Simulation summary

At the PBE level, AgCuAl (space group R3m) shows a density of states within about 0.2 eV of the Fermi level of 0.309 states/eV per atom and a mean Fermi velocity of 8.986 10⁵ m/s.
At the PBEsol level, Cu3Au-type Ni3Mn shows a density of 8.914 g/cm³, a mean distance to the nearest neighbour of 2.478 Å, a lattice constant a of 3.504 Å and a mean distance from the Mn site to its 12 nearest neighbours of 2.478 Å. Measurements on it find a = 3.58 Å (cP4).
At the r2SCAN level, Ir (space group Fd-3m) (remark: without LO-TO splitting) shows a highest zone-center phonon of 322 cm-1.
At the r2SCAN level, ordered MgSnSe1.5S0.5 (space group I4/mmm) (1 GPa) shows a lattice constant a of 5.731 Å, a lattice constant c of 11.31 Å, a density of 4.960 g/cm³, a mean distance to the nearest neighbour of 2.808 Å and a mean distance from the Mg site to its 6 nearest neighbours of 2.853 Å.
At the PET-OMat-S (machine-learned potential) level, MnFe2Ni9 (space group Cmmm) (remark: without LO-TO splitting) shows a highest zone-center phonon of 285 cm-1.
At the PBE level, Ti4C3N (space group Pm-3m) (remark: doubtful: it includes the strain energy of another functional's geometry) shows a formation energy of -1.13 eV/atom.
According to SevenNet-l3i5 (machine-learned potential), YAl2GaO6 (space group R3) (remark: without LO-TO splitting) has a highest zone-center phonon of 687 cm-1.
According to r2SCAN+rVV10, ZrTaCN (space group P3m1) (biaxially strained by -1% in the (0001) plane) has a density of states within about 0.2 eV of the Fermi level of 0.209 states/eV per atom and a mean Fermi velocity of 5.447 10⁵ m/s.